With r²SCAN ΔSCF on r²SCAN+rVV10 geometries, we obtain for a surface O atom (bonded to Si, and to Si of the adsorbate; 0.3 Å below the adsorbate-free surface's top heavy atom; one of 2 alike) beside the adsorbed product of the step O-H* + O-Si(nPr)Cl2* → (O)2Si(nPr)Cl* + HCl (earlier: Si(nPr)Cl3 binds at O-H and loses Cl as HCl) on amorphous SiO$_{2}$ surface at a coverage of 4.1 OH per nm² (surface coverage 0.69 nm⁻²) (remark: its lab check passed, but had no case like this; one small patch, and a learned potential made the glass; the surface is metastable, as it has a lower form; the product may have lower forms) a BE(O 1s) relative to E$_{vac}$ of the surface prior to adsorption (single-line experimental calibration) of 538.27 eV, an O 1s chemical shift referenced to the substrate's own O 1s line of 0.07 eV, an O 1s core-level shift excluding final-state screening, relative to the same line of the substrate of 0.03 eV and a core-hole screening contribution to the O 1s BE shift relative to the substrate signal of 0.04 eV.